{"compound": "CsMoCl3", "space_group": "C2/c, monoclinic", "method": "r²SCAN+U+rVV10", "ρ [g/cm³]": 3.74}
{"compound": "beryllium carbonate", "space_group": "P4122, tetragonal", "method": "r2SCAN", "ρ [g/cm³]": 2.27, "E_hull (compound itself excluded from the hull) [meV/atom]": -50, "crystal binding energy relative to isolated atoms [eV/atom]": 6.05}
{"compound": "RhPSe", "space_group": "P213, cubic", "method": "r2SCAN", "ρ [g/cm³]": 7.15, "E_hull (compound itself excluded from the hull) [meV/atom]": 20, "crystal binding energy relative to isolated atoms [eV/atom]": 4.52, "lab value": "density 7.26 g/cm³ (pyrite type, 298 K, ordered, X-ray density)"}
{"compound": "SrBe3O4", "space_group": "P-62c, hexagonal", "system": "no spin", "method": "PBE", "ρ [g/cm³]": 3.57, "crystal binding energy relative to isolated atoms [eV/atom]": 5.91}
{"compound": "SrTb2Mg2", "space_group": "I4/mmm", "method": "PBE", "ρ [g/cm³]": 4.76, "total density of states (TDOS) at E_F [per eV per atom]": 1.23}
{"compound": "ZrCuSn", "space_group": "F-43m, cubic", "method": "PBE", "ρ [g/cm³]": 7.48, "crystal binding energy relative to isolated atoms [eV/atom]": 4.60, "total density of states (TDOS) at E_F [per eV per atom]": 0.56}
{"compound": "Li2Fe2(SO4)2F3", "space_group": "P1, triclinic", "method": "r²SCAN+U", "ρ [g/cm³]": 3.08}
{"compound": "KNa2TlBr4", "space_group": "Imma, orthorhombic", "method": "r²SCAN+rVV10", "ρ [g/cm³]": 4.15, "E_hull (compound itself excluded from the hull) [meV/atom]": 23, "crystal binding energy relative to isolated atoms [eV/atom]": 3.04}
{"compound": "vanadium dioxide(M1)", "space_group": "P21/c, monoclinic", "method": "r²SCAN+U", "ρ [g/cm³]": 4.64, "E_hull (compound itself excluded from the hull) [meV/atom]": -10, "lab value": "density 4.65 g/cm³ (monoclinic, X-ray density)"}
{"compound": "MoRe4Al5", "space_group": "P4/n, tetragonal", "method": "PBE", "ρ [g/cm³]": 11.13, "E_hull (compound itself excluded from the hull) [meV/atom]": 1, "crystal binding energy relative to isolated atoms [eV/atom]": 5.78, "total density of states (TDOS) at E_F [per eV per atom]": 0.36}
{"compound": "chromium(III) fluoride", "space_group": "P42/mnm, tetragonal", "method": "r²SCAN+U", "ρ [g/cm³]": 3.85, "lab value": "CrF3 (R-3c): density 3.8 g/cm³ (288 to 298 K)"}
{"compound": "P2NH3I4", "space_group": "P1, triclinic", "method": "PBE+D3", "ρ [g/cm³]": 3.87}
{"compound": "K2AgCoF6", "space_group": "Fm-3m", "method": "r²SCAN+U", "ρ [g/cm³]": 3.89}
{"compound": "RbMgRhI6", "space_group": "Imma", "method": "r²SCAN+rVV10", "ρ [g/cm³]": 4.39, "E_hull (compound itself excluded from the hull) [meV/atom]": 169, "crystal binding energy relative to isolated atoms [eV/atom]": 2.70}
{"compound": "Li3IrO4", "space_group": "P-1", "method": "r2SCAN", "ρ [g/cm³]": 6.39, "E_hull (compound itself excluded from the hull) [meV/atom]": 25, "crystal binding energy relative to isolated atoms [eV/atom]": 4.53}
{"compound": "MnCrGeO6", "space_group": "Amm2, orthorhombic", "method": "r²SCAN+U", "ρ [g/cm³]": 5.43, "E_hull (compound itself excluded from the hull) [meV/atom]": 13, "total density of states (TDOS) at E_F [per eV per atom]": 0.12}